Computed values

| crystal | system | theory | remark | number of the slab's bonds left broken |
|---|---|---|---|---|
| surface obtained by adding 13.5 F atoms per nm² to pristine Si(100) with tilted dimers in p(2×2) order | one impact of a neutral 15 eV Ar atom, perpendicular incidence, target point 0.1 Å from the highest Si, line 1.30 Å from F lying 0.8 Å above the top and 1.50 Å from F lying 0.6 Å above the top, substrate at 0 K | r²SCAN molecular dynamics | not checked against measurements; one trajectory, not a mean | 0.00 |